At the r²SCAN on r²SCAN+rVV10 geometries level, a surface Zn atom (bonded to 2 O and F, and to 2 Cl of the adsorbate; 1.5 Å below the adsorbate-free surface's top heavy atom) beside reacted ZrCl4 (split into Cl3F2Zr (with F2 from the slab, on O and Zn) and Cl (on Zn)) on wurtzite ZnO(101̄0) fluorinated to 11.9 F/nm² (at a coverage of 0.75/nm²) (remark: the surface is metastable, as it has a lower form; other products may be lower) shows a ground-state QTAIM charge of Zn of 1.30 e and an atoms-in-molecules (AIM) charge on Zn with the core vacancy present and its charge counted of 1.86 e.

At the r2SCAN level, a selenium–zinc divacancy (VSe–VZn) in zinc-blende ZnSe (F4̄3m, #216) (charge state -2) shows an average net Bader charge of 3 zinc atoms at a distance of 2.6 Å from the defect centre of 0.57 e, an average net Bader charge of 3 selenium atoms at a distance of 2.9 Å from the defect centre of -0.76 e, an average net Bader charge of 6 selenium atoms at a distance of 4.0 Å from the defect centre of -0.81 e and an average net Bader charge of 5 zinc atoms at a distance of 4.1 Å from the defect centre of 0.78 e.